compound, system, method, remark, (+1/0) charge transition level above the VBM of Al₀.₂₅Ga₀.₇₅N [eV]
"Se substituted for the threefold N of a dangling bond backed by two Ga and one Al, near the interface of SiO₂ with the polar faces of Al₀.₂₅Ga₀.₇₅N", "1.1 Å deep in Al₀.₂₅Ga₀.₇₅N, interface 2, N-face (000-1) Al₀.₂₅Ga₀.₇₅N/SiO₂", HISS, one site in one model; the same calculation in HSE06 missed its lab check, 0.41